* CsKBrI [R3m, No. 160]: SCAN+rVV10 (remark: doubtful) direction-averaged hole mass m_h (harmonic mean) 1.524 m_0
* La2ZnSi [Pmc21]: PBEsol calculated bandgap energy 0.00 eV
* CoIrSb2Te2 [P2_1, No. 4]: PBEsol (remark: doubtful) direction-averaged hole mass m_h (harmonic mean) 0.273 m_0
* Ti3Si4C7 [R3m, No. 160], +1% (10-10) biaxial strain: r2SCAN (remark: without LO-TO splitting) maximum zone-center phonon frequency (no LO-TO splitting) 851 cm^-1